Formula & System & Theory & Remark & Result \\
\hline
amorphous 2:3:1 indium-gallium-zinc oxide & O atom (neighbours Ga at 1.90 Å (which has 4 O), Zn at 2.03 Å (4 O), In at 2.08 Å (4 O), In at 2.41 Å (5 O); 2.58 Å from the defect) at an O vacancy (charge +2; the missing O was bonded to 4 In; nearest metals In at 2.0 Å, In at 2.3 Å, In at 2.3 Å, In at 2.4 Å and Ga at 3.8 Å), 1 eV smearing, energy calibration from the experimental ZnO peak position & LAK with a full core hole on r2SCAN geometries & not checked against measurements; a learned potential made the glass; includes a lasting rearrangement of the glass & peak cross-section of the O K-edge absorption (1st of 2 peaks) 1.01 Mb; peak cross-section of the O K-edge absorption (2nd of 2 peaks) 1.03 Mb \\
amorphous In-Ga-Zn oxide (In:Ga:Zn = 2:1:3) & O atom (neighbours Ga at 1.79 Å (which has 4 O), In at 2.13 Å (5 O), In at 2.17 Å (4 O); 2.68 Å from the defect) at an O vacancy (charge 0; the missing O was bonded to 1 In, 2 Ga and 1 Zn; nearest metals Ga at 1.5 Å, In at 1.9 Å, Zn at 2.0 Å, Ga at 2.4 Å and In at 3.2 Å), 1 eV broadening, energy scale calibrated to ZnO's measured peak & r2SCAN with a full core hole & not checked against measurements; a learned potential made the glass & peak cross-section of the O K-edge absorption (1st of 4 peaks) 1.01 Mb; peak cross-section of the O K-edge absorption (2nd of 4 peaks) 0.64 Mb; peak cross-section of the O K-edge absorption (3rd of 4 peaks) 0.82 Mb; peak cross-section of the O K-edge absorption (4th of 4 peaks) 0.50 Mb \\
amorphous In-Ga-Zn oxide (In:Ga:Zn = 1:1:2) & O atom (neighbours Zn at 1.88 Å (which has 4 O), Zn at 2.04 Å (4 O), In at 2.12 Å (6 O), Zn at 2.14 Å (5 O)), defect-free, quenched sample 6, 1 eV broadening, energy scale calibrated to ZnO's measured peak & r2SCAN with half a core hole & not checked against measurements; a learned potential made the glass & peak cross-section of the O K-edge absorption (1st of 3 peaks) 0.99 Mb; peak cross-section of the O K-edge absorption (2nd of 3 peaks) 0.97 Mb; peak cross-section of the O K-edge absorption (3rd of 3 peaks) 0.42 Mb \\
amorphous Ga-Zn oxide (Ga:Zn = 1:1) & O atom (neighbours Ga at 1.85 Å (which has 4 O), Ga at 1.94 Å (5 O), Ga at 2.01 Å (5 O)), defect-free, quenched sample 2, 1 eV broadening, energy scale calibrated to ZnO's measured peak & r2SCAN with half a core hole & not checked against measurements; a learned potential made the glass & peak cross-section of the O K-edge absorption (1st of 3 peaks) 1.09 Mb; peak cross-section of the O K-edge absorption (2nd of 3 peaks) 0.99 Mb; peak cross-section of the O K-edge absorption (3rd of 3 peaks) 0.84 Mb \\
Ga$_{2}$O$_{3}$ in the amorphous phase & O atom (neighbours Ga at 1.82 Å (which has 4 O), Ga at 1.97 Å (6 O), Ga at 1.98 Å (5 O)), defect-free, melt-quenched sample 5, broadened by 1 eV, energy scale aligned to the experimental peak of ZnO & r2SCAN with half a core hole & not checked against measurements; a learned potential made the glass & peak cross-section of the O K-edge absorption (1st of 3 peaks) 1.08 Mb; peak cross-section of the O K-edge absorption (2nd of 3 peaks) 0.91 Mb; peak cross-section of the O K-edge absorption (3rd of 3 peaks) 1.03 Mb \\
amorphous InGaZnO4 (cooled at 3 K/ps) & O atom (of a hydroxyl; neighbours Ga at 1.84 Å (which has 4 O), Zn at 2.02 Å (5 O); H at 0.983 Å; 0.98 Å from the defect) at interstitial H (charge +1; as a hydroxyl; nearest metals Ga at 2.4 Å, Zn at 2.5 Å, In at 2.9 Å, Zn at 3.0 Å and Ga at 3.3 Å), 1 eV broadening, energy scale calibrated to ZnO's measured peak & LAK with a full core hole on r2SCAN geometries & not checked against measurements; a learned potential made the glass & peak cross-section of the O K-edge absorption (1st of 2 peaks) 1.36 Mb; peak cross-section of the O K-edge absorption (2nd of 2 peaks) 0.50 Mb \\